Compound & Space group & Functional & Magnetization M [μB/atom] \\
\hline
Rb2NaMnCl6 & I4/mmm & r2SCAN+U+rVV10 & 0.40 \\
MnFeO4 & Imma & hybrid DFT (HSE06) & 0.00 \\
Na4Al2Si4O13 & I-42m, #121 & DFT (r2SCAN) & 0.00 \\
TiV3 & Fm-3m, #225 & DFT (PBE) & 0.00 \\
La3RhAu4Zn & Amm2 & DFT (r2SCAN) & 0.00 \\
barite-type potassium perchlorate & - & r2SCAN+rVV10 & 0.00 \\
Ti4Ni3Rh & Im-3m, #229 & DFT (r2SCAN) & 0.00 \\
CsRhPb4 & I4/mcm, #140 & DFT (r2SCAN) & 0.00 \\